crystal & symmetry & case & functional & remark & result \\
\hline
gas-phase silylation ScCp2Cl + SiH4 → Sc(SiH3)CpCl + CpH & - & - & ωB97M-V//ωB97X-D3(BJ) & - & Eckart tunneling factor at the highest transition state (100 °C) 1; Eckart tunneling factor at the highest transition state (200 °C) 1; Eckart tunneling factor at the highest transition state (300 °C) 1; Eckart tunneling factor at the highest transition state (400 °C) 1 \\
Rh (metallic rhodium) & Fm-3m & mode I cleavage on (311), cut between atomic planes 1.15 Å apart & r²SCAN & r2SCAN probably overstates the clean faces' magnetism & traction (at a rigid opening of 1.05 Å) 27.5 GPa; traction (at a rigid opening of 1.4 Å) 20.8 GPa; traction (at a rigid opening of 1.9 Å) 12.8 GPa; traction (at a rigid opening of 2.6 Å) 5.57 GPa; traction (at a rigid opening of 3.6 Å) 1.46 GPa \\
amorphous ternary oxide containing indium and zinc in a mole ratio of 1 to 3 & - & O atom (bonded to 1 In and 3 Zn at 1.94 to 2.15 Å), defect-free, quenched sample 6 & LAK on r2SCAN geometries & such values missed their lab check; a learned potential made the glass & quadrupole coupling C_Q of ¹⁷O -1.97 MHz \\
monoclinic hafnium dioxide & P2_1/c & defect pair of a Mg-on-Hf substitution and a Zr-on-Hf substitution, charge -1, spin 1/2, about C1 symmetry & DD-PBE0 on HSE06 geometries & this charge is never the stable one & net spin on all the Hf atoms -0.03 electrons; net spin on all the Mg atoms 0.00 electrons; net spin on all the O atoms 1.03 electrons; net spin on all the Zr atoms 0.00 electrons \\
Cu2O & Pn-3m & Cl on O's site next to interstitial H, charge -2, C1 symmetry & HSE06 at r2SCAN's lattice & the structure may be metastable in r2SCAN & bond length H-Cu (the shortest at the defect) 1.547 Å \\
dissociation of adsorbed HCOOH into adsorbed COOH and H on CH2CHCHCH2-precovered Ru(0001) (2.0 CH2CHCHCH2 per nm²) & - & 1.02 nm² cell & r2SCAN+rVV10//rev-vdW-DF2 & the same calculation in rev-vdW-DF2 missed its lab check on clean surfaces' barriers & activation barrier from the adsorbed reactant 0.10 eV; reverse activation barrier from the separately adsorbed products 1.08 eV; energy of the transition state less that on the clean surface, both relative to the gas 0.09 eV \\
wurtzite GaN & P63mc & Zn on Ga's site next to a vacancy of Ga, net spin 0 μB at charge 0 and 1 μB at charge -1, in a metastable form at charge -1 & HISS + one-dimensional multiphonon theory with HSE06 coupling & the same atoms are lower as another defect; from an extrapolated curve; other routes probably dominate; such values missed their lab check badly, and real capture can be far faster & direct multiphonon capture cross-section at 300 K (hole capture at charge -1) 2.6e-19 cm² \\
diamond cubic elemental silicon & Fd-3m & defect pair of a substitutional Ge impurity and a substitutional Te impurity, net spin 1 μB at charge +1 and 0 μB at charge 0 & HISS & depends on the cell's size; from an extrapolated curve; such barriers missed their lab check, and real ones can be far lower & classical capture barrier from the configuration-coordinate curves (electron capture at charge +1) 0.32 eV \\
CoSi2 (cobalt disilicide) & Fm-3m & Bi diffusion via vacancies, on Si's site, paired with a vacancy of Si & RPBE on r2SCAN geometries & the same calculation in r2SCAN missed its lab check & activation energy of diffusion at a fixed vacancy concentration 0.38 eV \\
GaAs(110), with one OH on each top Ga and one H on each top As & - & reaction O-H* + Ti(NMe2)4 → O-Ti(NMe2)3* + HNMe2 (first ligand exchange), 1.35 nm² cell & rev-vdW-DF2//r2SCAN+rVV10 & r2SCAN+rVV10 missed its lab check on barriers & activation barrier (from the adsorbed state) 0.23 eV; transition-state energy (relative to the separated reactants) -0.64 eV; reverse barrier (from the adsorbed products) 0.67 eV \\
As2Se3 in the amorphous state & - & reaction As-As + HF → As-F + H-As of one molecule with one As-As bond, at one 2.57 Å bond picked for a low transition state, with the attacked As bonded to 2 Se and 1 As, and the leaving As to 2 Se and 1 As at angles of 93° and 104° to the bond & PBE0-D3(BJ) on r2SCAN+rVV10 geometries & the same calculation in r2SCAN+rVV10 missed its lab check on reaction energies; a learned potential made the glass & reaction energy (from the free gas and the empty glass, negative if favourable) 0.18 eV \\
bimolecular gas-phase addition step NH3 + CrO2Cl2 → Cr(NH2O)(OH)Cl2 & - & - & transition-state theory with Eckart tunneling on PW6B95-D3(BJ)//ωB97X-D3(BJ) & not checked against measurements; spin-contaminated; part of the path wasn't followed, so the barrier may be higher; one step's saddle wasn't found in DFT; needs a change of spin, so may be far slower; may be far slower at low pressure & log10 of the rate constant in cm³ molecule⁻¹ s⁻¹ (100 °C, singlet path, high-pressure limit) -23.9; log10 of the rate constant in cm³ molecule⁻¹ s⁻¹ (200 °C, singlet path, high-pressure limit) -21.6; log10 of the rate constant in cm³ molecule⁻¹ s⁻¹ (300 °C, singlet path, high-pressure limit) -20.1; log10 of the rate constant in cm³ molecule⁻¹ s⁻¹ (400 °C, singlet path, high-pressure limit) -18.9 \\